Task: estimate the r2SCAN result for H at the coincidence interface of Cu(111) with β-Si3N4(0001) (one solute atom per 0.50 nm², matched at 9:1 surface cells, rotated by 0°, Si3N4 strained by -0.3% and -0.3%) (remark: not checked against measurements; an idealized interface, with no sites tried inside the Si3N4; may not be fully relaxed; the conductor would break within itself first; the fracture surfaces are metastable; holds only for this coverage, as the guest rebuilds the face; includes a transfer of charge that parted faces wouldn't have).
Answer: energy to move a solute from an interstitial site in bulk Cu to the Si3N4 fracture surface (negative if bound) -1.66 eV